According to GGA-PBE, arsenic-site silicon (SiAs) (site 1 of 3) in ordered MoP0.5As1.5 (Cm) (16.7% Si doping) has a N(E) within ~0.4 eV of E_F of 0.334 states/eV per atom.
According to WC, a neutral zirconium-site vacancy (VZr) in C49 zirconium disilicide (30 atoms per supercell) has a N(E) within ~0.4 eV of E_F of 0.246 states/eV per atom.
At the GGA-PBEsol level, neutral antisite iron on the nickel sublattice (FeNi) in Fe2Ni (Immm) (27 atoms per supercell) shows a N(E) within ~0.4 eV of E_F of 1.074 states/eV per atom, an electron spin polarization in an energy window around E_F of -28.04 % and a maximum site-projected spin moment of 2.562 Bohr magnetons.
At the GGA-PBEsol level, a neutral Mg interstitial in MgSi2 (R-3m) (48-atom cell) (remark: doubtful) shows a N(E) within ~0.4 eV of E_F of 0.241 states/eV per atom.
According to DFT-LDA, a neutral Pt-on-Co antisite in MnCoPt3Ni3 (P-4m2) (32-atom cell) has a N(E) within ~0.4 eV of E_F of 1.351 states/eV per atom, an electron spin polarization in an energy window around E_F of 38.35 % and a maximum site-projected spin moment of 2.867 Bohr magnetons.
According to optB88-vdW, W substituting for Nb in TaNbC2 (P-6m2) (1 in 9) has a N(E) within ~0.4 eV of E_F of 0.702 states/eV per atom.
At the DFT-LDA level, a neutral potassium-site vacancy (VK) in KNi2Se2 (I4/mmm) (25 atoms per supercell) shows a N(E) within ~0.4 eV of E_F of 1.141 states/eV per atom.
According to PBE+D3(BJ), TiVS2Se2 (P3m1) has a N(E) within ~0.4 eV of E_F of 0.432 states/eV per atom, an electron spin polarization in an energy window around E_F of -8.20 % and a maximum site-projected spin moment of 0.790 Bohr magnetons.
At the GGA-PBEsol level, Ag (silver) (Fm-3m) shows a N(E) within ~0.4 eV of E_F of 0.287 states/eV per atom.
According to GGA-PBEsol, a neutral copper-site vacancy (VCu) in CuZnO2 (P3m1) (36 atoms per supercell) has a N(E) within ~0.4 eV of E_F of 0.593 states/eV per atom.
At the r²SCAN level, Pt substituting for Rh in ThCr2Si2-type BaRh2As2 (I4/mmm) (25% Pt) shows a N(E) within ~0.4 eV of E_F of 0.727 states/eV per atom.
According to GGA-PBE, a neutral tungsten-site vacancy (VW) (next to 2 S and 4 Se) in NbWSSe3 (Pmm2) (24 atoms per supercell) has a N(E) within ~0.4 eV of E_F of 0.480 states/eV per atom.
At the GGA-PBEsol level, a neutral silicon-site vacancy (VSi) (site 2 of 2) in NbTi3Si4 (Pmmm) (32 atoms per supercell) shows a N(E) within ~0.4 eV of E_F of 0.637 states/eV per atom.
According to WC, Ti2PtNiSi2 (P21/m) has a N(E) within ~0.4 eV of E_F of 0.509 states/eV per atom.
At the DFT-LDA level, Nb4CN3 (Cmm2) (remark: doubtful: the average over energy may be far from the value at the Fermi level itself, and can even change the other way) shows a N(E) within ~0.4 eV of E_F of 0.340 states/eV per atom.
According to PW91, silicon-site indium (InSi) (next to 1 Co and 3 Ni) in Co2NiSi6 (P-3m1) (16.7% In doping) has a N(E) within ~0.4 eV of E_F of 0.324 states/eV per atom.
At the MS2 level, LiPdAl2 (Fm-3m) shows a N(E) within ~0.4 eV of E_F of 0.223 states/eV per atom.
According to r2SCAN+SOC, Ta4VC5 (R-3m) has a N(E) within ~0.4 eV of E_F of 0.349 states/eV per atom.
At the GGA-PBEsol level, MoO3 (molybdenum trioxide) (Pm-3m) shows a N(E) within ~0.4 eV of E_F of 0.194 states/eV per atom.
According to DFT-LDA, Cu3Se2 (Cmm2) has a N(E) within ~0.4 eV of E_F of 0.467 states/eV per atom.
At the GGA-PBEsol level, TiNbC (P3m1) shows a N(E) within ~0.4 eV of E_F of 0.781 states/eV per atom.
At the GGA-PBE level, sulfur-site phosphorus (PS) (4-fold site) in AgTaS3 (Cmcm) (16.7% P doping) (remark: doubtful) shows a N(E) within ~0.4 eV of E_F of 0.251 states/eV per atom.
According to optB88-vdW, Cu4TiP2As2 (P4/mmm) has a N(E) within ~0.4 eV of E_F of 0.533 states/eV per atom.
According to TPSS, nitrogen-site sulfur (SN) (site 1 of 3) in Zr3CN2 (P-1) (1/8 substitution) has a N(E) within ~0.4 eV of E_F of 0.286 states/eV per atom.
According to r2SCAN+SOC, antimony-site tin (SnSb) (site 4 of 5) in In2Ga4AsSb5 (Pm) (10% Sn doping) has a N(E) within ~0.4 eV of E_F of 0.112 states/eV per atom.
At the r²SCAN level, zirconium-site bismuth (BiZr) in ZrTi2N3 (P-3m1) (1/4 substitution) shows a N(E) within ~0.4 eV of E_F of 0.367 states/eV per atom.
At the rev-vdW-DF2 level, a neutral Se vacancy (next to 3 W) in HfWS2Se2 (P3m1) (24-atom cell) shows a N(E) within ~0.4 eV of E_F of 0.275 states/eV per atom.
According to GGA-PBE, Ta2NbC3 (P-3m1) has a N(E) within ~0.4 eV of E_F of 0.314 states/eV per atom.
According to GGA-PBE, IrPt2NiSi4 (Pm) has a N(E) within ~0.4 eV of E_F of 0.270 states/eV per atom.
According to r²SCAN, carbon-site fluorine (FC) in HfWCN (P3m1) (1/9 substitution) has a N(E) within ~0.4 eV of E_F of 0.314 states/eV per atom.
According to PW91, rock-salt tantalum carbide has a N(E) within ~0.4 eV of E_F of 0.319 states/eV per atom.
At the PBE+D3(BJ) level, Ga4As3N (P-43m) (remark: doubtful) shows a N(E) within ~0.4 eV of E_F of 0.098 states/eV per atom.